[DFT-HSE06] N dopant at the O site of amorphous In-Ga-O with cation ratio In:Ga = 2:1, O site originally coordinated by two Ga at 1.92 and 1.94 Å and one In at 2.06 Å (remark: a learned potential made the glass; not checked against measurements, and a related check on crystals missed; one site in one model): reaction energy of filling the O vacancy (negative if favourable) (from ½N2, charge 0 when empty and -1 when filled, Fermi level at the conduction band minimum) = 1.30 eV, reaction energy of filling the O vacancy (negative if favourable) (from ½N2, charge +2 when empty and -1 when filled, Fermi level at the conduction band minimum) = 2.29 eV
[CCSD(T)//ωB97X-D3(BJ)] gaseous LaBr, name: lanthanum monobromide (remark: not checked against measurements): anion vertical detachment energy = 1.17 eV
[r²SCAN on r²SCAN+rVV10 geometries] OH-terminated α-cristobalite SiO2(101) bearing 4.9 single Si–OH groups per square nanometer, C atom (in C7H9Ru; bonded to 3 C and Ru) of the adsorbed product of the step O-H* + Ru(EtCp)(dmpd) → O-Ru(EtCp)* + Hdmpd (dmpd = 2,4-dimethylpentadienyl), θ = 0.61 nm⁻² (remark: the product may have lower forms): Bader charge of C (ground state) = -0.12 e, Bader charge of C (with the core hole, counting its charge) = -1.16 e, adsorbate's gain of Bader electrons with the core hole (which overstates the charge transfer) = 0.15
[r²SCAN ΔSCF on r²SCAN+rVV10 geometries] gaseous ethoxytrimethylsilane (SiMe3(OEt)), Si atom (bonded to O and 3 C), isolated molecular species: core-level Si 2p3/2 binding energy (from the vacuum level, calibrated to one measured line) = 106.24 eV, core-level Si 2p3/2 binding-energy shift (relative to Si bonded to 4 H in gaseous SiH4) = -0.86 eV, initial-state part of the Si 2p3/2 shift (relative to Si bonded to 4 H in gaseous SiH4) = -0.37 eV, final-state (screening) part of the Si 2p3/2 shift (relative to Si bonded to 4 H in gaseous SiH4) = -0.49 eV